formula	system	theory	remark	result
polar orthorhombic HfO₂ (space group Pca2_1) with 6.25% of the cations replaced by In and 6.25% by Ta	unstressed, one Hf₂₈In₂Ta₂O₆₄ SQS, +P to −P along the lowest unconstrained path located, 32 f.u. switched	r²SCAN+rVV10	not checked against measurements	energy barrier to polarisation reversal, ΔEb 57.8 meV per formula unit
reaction Mo((CH3)3CNH)(NH)* + H* → Mo(NH)* + (CH3)3CNH2* on Mo/N-terminated β-Mo2N(001)	-	r²SCAN+rVV10//rev-vdW-DF2	this method puts whole depositions too far uphill; the program warned about an electronic state	reaction energy relative to isolated adsorbed species, without coadsorbate interactions 1.39 eV
low-cristobalite SiO₂(101) with 4.9 single silanol groups per square nanometre	reaction O-H* + SiMe3(NMe2) + NH3 → O-SiMe3* + HNMe2 + NH3 (first ligand exchange), 1.63 nm² simulation cell	rev-vdW-DF2//r²SCAN+rVV10	r2SCAN+rVV10 missed its lab check on barriers; the saddle covers only part of the step	activation barrier relative to the adsorbed state 0.89 eV; ETS − E(separated reactants) -0.67 eV; barrier for the back reaction of the adsorbed products 1.43 eV; effective energy barrier including the desorption step (largest climb from any state to any later state) 1.26 eV
non-crystalline InGaZnO₄	O atom (bonded to 2 In, 1 Ga and 1 Zn; 3.80 Å from the defect) at an O vacancy holding two H (charge 0; as two H on metals; the missing O was bonded to 1 In, 1 Ga and 1 Zn; nearest metals Ga at 1.8 Å, Zn at 2.2 Å, In at 2.3 Å, Zn at 2.8 Å and Ga at 3.6 Å)	r²SCAN	not checked against measurements; a learned potential made the glass; includes a lasting rearrangement of the glass; with the core hole its sign may differ	initial-state O 1s core-level binding energy shift relative to the O average in the defect-free film -0.14 eV; initial-state O 1s core-level binding energy shift relative to the same atom in the defect-free structure -0.35 eV